gas-phase dissociation Ta(NEtMe) → Ta + NEtMe
functional: ωB97M-V//ωB97X-D3(BJ)
remark: not checked against measurements; an atom's spin-orbit lowering may be too small
bond dissociation energy at 0 K: 3.36 eV

fcc Cu(111) / Ta-terminated CuAl2-type Ta2Si(110) junction, listed from the bottom up, matched at 4:1 surface cells, strained by up to 0.2%, each crystal's close-packed rows turned from the last one's by 29°
functional: PBEsol with spin–orbit coupling + Landauer transport
remark: the same calculation in r2SCAN missed its lab check on sharp joins of pure metals; an idealized interface; a lower structure may exist
specific resistance: 4.35 fΩ m²
mean electron reflection probability (incident from the lower Cu): 86.4 %
mean electron reflection probability (incident from the upper Ta2Si): 45.6 %
Landauer conductance per area: 0.1517 ×10¹⁵ S/m²

adsorbed Zn(C$_2$H$_5$)(acac) on the rhodium (111) surface, acac: acetylacetonate
functional: rev-vdW-DF2
remark: this method missed its lab check on binding energies
harmonic free energy of adsorption at 10 Pa (200 °C): -0.84 eV
harmonic free energy of adsorption at 10 Pa (300 °C): -0.52 eV
harmonic free energy of adsorption at 10 Pa (400 °C): -0.19 eV

the aqueous cleavage of the Ti-N bond of Ti(OH)3-NHTi(OH)3 (a cluster model of the oxidised surface of a nitride of Ti) by HCl, 3 further explicit waters, etchant at 1 mol/L, its parts already together, a path on which the metal first binds the new group
functional: B3LYP-D4/C-PCM
remark: this method missed its lab check; the metal has fewer neighbors than in many solids, so may react far more easily than its film; the metal may hold too few waters; ωB97M-V's barriers on metals are below measured ones; forms with a further bridge, which can be much lower, were left out
Gibbs energy rise at 25 °C (between the two points that set ωB97M-V's barrier): 27.6 kJ/mol